Within HISS, the H interstitial near the amorphous SiO2/monolayer MoS2 interface (0.4 Å deep on the ML MoS2 side of interface 2, +1 charge state bonded to 1 O, -1 charge state bonded to 1 S) (remark: one site in one model; includes a wider rearrangement of the stack; the same calculation in HSE06 missed its lab check) is found to have a CTL (+1/-1) referenced to the VBM of single-layer MoS2 of 1.98 eV. Within RPBE ΔSCF on r2SCAN+rVV10 geometries, a C atom (bonded to O and 2 C, and to Mo of the surface; C-O 1.40 Å, C-C 1.46 to 1.51 Å, C-surface Mo 2.22 Å; one of 2 alike) of intact adsorbed Ru(acac)3 on pristine Mo(110) (surface coverage 0.65 nm⁻²) (remark: its lab check passed, but had no case like this; partly dissociated, with a bond stretched by over 18%; at best metastable, as a reacted form is lower) is found to have a C 1s core-level binding energy relative to E_F (calibrated against one experimental peak) of 285.23 eV. Vacancy-mediated migration of La in hexagonal pentatitanium trisilicide (space group P63/mcm, no. 193) (Ti-site substitutional–vacancy pair, vacancy also on the Ti site) was studied in RPBE on r2SCAN geometries (remark: not checked against measurements; an upper bound; activation energies built on it missed their lab check), where its energy barrier for migration parallel to [001] equals 2.72 eV, its upper bound on the barrier to 3D long-range migration, E_m equals 4.25 eV and its maximum saddle-point energy of the dopant-moving jumps, with the lowest dopant–vacancy pair as zero equals 0.65 eV. Within DFT-r2SCAN, cleavage on the (100) plane of TiAl3 (space group I4/mmm) (D022 structure, cut between atomic planes 1.91 Å apart, with Ti and Al outermost on both sides) (remark: r2SCAN probably overstates the clean faces' magnetism) is found to have a maximum local magnetic moment at large rigid separation of 0.31 Bohr magnetons. Within r2SCAN+rVV10 with HSE06 band edges, Co at an interstitial site (Co_{i}) in rhombohedral bismuth selenide (remark: a lower state may be missing; spin-orbit coupling matters here, and is left out; less sure for a partly filled d or f shell; this method missed its lab check) is found to have a (2+/+) charge transition level above the VBM of 0.58 eV and a (2+/+) charge transition level below the CBM of 0.23 eV. Within DFT-r2SCAN, arsenic-doped Si3Ge (P-4m2) containing 1.9×10²⁰ cm⁻³ of substitutional As_Si (0.521% of that sublattice) (ordered alloy, periodic neutral dopants, 2Si+2Ge neighbor site, undoped r2SCAN lattice parameters, site sym. mm2, w/o SOC) (remark: the same calculation in HSE06 missed its lab check; another form is close in energy, and other methods may prefer it; the sampled k-points may miss some valleys) is found to have an E_F − E_V of 0.765 eV, an electron effective mass from the plasma frequency of 0.461 m_e and an unscreened free-carrier plasma energy of 0.751 eV. Within RPBE//rev-vdW-DF2, the reaction Cu(dmap)2* → Cu(dmap)* + dmap* on Al-terminated θ-CuAl2(001) precovered with 2.7 C2H5 per nm² (1.83 nm² cell, dmap: 1-dimethylamino-2-propoxide) (remark: the saddle has no imaginary mode on a rigid slab; the surface itself rearranges) is found to have an E_TS − E(gas-phase reactant) of -1.55 eV. the Ruddlesden-Popper phase Sr4Ti3O10 with 2 La-for-Sr and 2 Na-for-Sr substitutions per 2 formula units (lowest arrangement found, stress-free, space group Pc, the ideal Ruddlesden-Popper cell's axes a ≤ b, single domain at 0 K and fixed strain) was studied in r2SCAN+rVV10 with PBEsol's Born charges and ε∞ (remark: this method missed its lab check; the Ruddlesden-Popper cell can't hold tilts that may lower it; the cell is polar, so this may be a frozen ferroelectric's response; its symmetry isn't settled), where its secant permittivity along b between ±1 MV/cm equals 88.9, its b-axis induced polarization at E = 1 MV/cm (stiffer bias polarity) equals 7.68 μC cm⁻² and its ESD at 1 MV/cm along b (stiffer bias polarity) equals 3.64 J/cm³. Within ωB97M-V//ωB97X-D3(BJ), the gas-phase protolysis Pt(CH3)3Cp + HBr → Pt(CH3)2CpBr + CH4 (remark: this method missed its lab check on activation energies) is found to have a relative enthalpy ΔH of the singlet TS in step 2 of 2 at 298 K (separated reactants as zero) of 94.3 kJ/mol. Within DFT-r2SCAN, InP (F-43m) with Hf on 3.12% of the In sites (6.1×10²⁰ cm⁻³) (periodic array of neutral dopants, at the undoped r2SCAN+rVV10 lattice, no spin-orbit coupling) (remark: not checked against measurements; dopant states pin the Fermi level, so the carrier count is an estimate) is found to have a fraction of the conduction band edge state on hafnium of 0.3 % and an E_c(minority spin) − E_c(majority spin) of 0.010 eV. Within PBEsol + Kubo-Greenwood, Ni randomly substituted for Al in cubic aluminum (space group Fm-3m, no. 225) (12.0 defects per 100 lattice sites, static lattice, directionally averaged) is found to have a residual resistivity ρ_0 of 20.0 micro-ohm cm and a ρ_res/c (c = defect concentration) of 1.7 μΩ cm per % of sites. a superlattice of alternating (001) layers of perovskite BaTiO3 and BaSnO3 (3 and 1 cation planes in turn, stress-free, space group Amm2, pseudocubic axes a ≤ b) was studied in r2SCAN+rVV10 (remark: not checked against measurements; the cell is polar, so this may be a frozen ferroelectric's response), where its ionic polarization P_ion (nominal charges) equals 20.0 μC cm⁻².